{"compound": "Ba3SrMg2", "space_group": "P4/mmm", "method": "r2SCAN meta-GGA", "5p orbital population per Ba atom (occupied states)": 6.0, "Ba 5p-band center vs. EF (occupied states) [eV]": -14.38}
{"compound": "Ag4InGa2", "space_group": "P1", "method": "r2SCAN meta-GGA", "4s orbital population per Ga atom (occupied states)": 1.3, "Ga 4s-band center vs. EF (occupied states) [eV]": -6.26, "4p orbital population per Ga atom (occupied states)": 2.3, "Ga 4p-band center vs. EF (occupied states) [eV]": -3.67}